Simulation summary

Al3 Fe1 Sc3 Sn2 (space group P$\bar{6}$2m)
functional: DFT-r2SCAN
shear modulus: 60.5 GPa
Young's modulus: 147 GPa
Poisson ratio: 0.21
density: 4.88 g/cm³
hydrostatic bulk modulus: 84.7 GPa
universal anisotropy index: 0.21

Ba1 Rh3 Si2 (space group Imma)
functional: DFT-r2SCAN
shear modulus: 76.3 GPa
Young's modulus: 195 GPa
Poisson ratio: 0.28
density: 8.11 g/cm³
hydrostatic bulk modulus: 145 GPa
universal anisotropy index: 0.10

Cs2 O7 Pa2 Sr1 (space group I4/mmm)
functional: DFT-r2SCAN
shear modulus: 34.1 GPa
Young's modulus: 87.5 GPa
Poisson ratio: 0.28
density: 6.66 g/cm³
hydrostatic bulk modulus: 62.9 GPa
universal anisotropy index: 1.4

Co1 Ga2 O8 Te1 (space group Cmmm)
functional: r2SCAN+U
shear modulus: 111 GPa
Young's modulus: 282 GPa
Poisson ratio: 0.27
density: 6.27 g/cm³
hydrostatic bulk modulus: 196 GPa
universal anisotropy index: 1.6

Au1 In1 Se2 (space group I$\bar{4}$2m)
functional: r2SCAN+rVV10
shear modulus: 8.8 GPa
Young's modulus: 23.7 GPa
Poisson ratio: 0.35
density: 7.04 g/cm³
hydrostatic bulk modulus: 25.7 GPa
universal anisotropy index: 13

ordered BaMg$_{1.5}$Zn$_{0.5}$ (space group R$\bar{3}$m)
functional: DFT-r2SCAN
shear modulus: 11.1 GPa
Young's modulus: 28.9 GPa
Poisson ratio: 0.30
density: 3.61 g/cm³
hydrostatic bulk modulus: 24.2 GPa
universal anisotropy index: 0.08

Bi1 Ga2 Se4 (space group P4/nnc)
functional: r2SCAN+rVV10
shear modulus: 20.6 GPa
Young's modulus: 48.8 GPa
Poisson ratio: 0.19
density: 5.85 g/cm³
hydrostatic bulk modulus: 24.9 GPa
universal anisotropy index: 0.47

Al1 Pt1 Sc1 Zn1 (space group F$\bar{4}$3m)
functional: DFT-r2SCAN
shear modulus: 38.5 GPa
Young's modulus: 105 GPa
Poisson ratio: 0.37
density: 8.68 g/cm³
hydrostatic bulk modulus: 134 GPa
universal anisotropy index: 2.7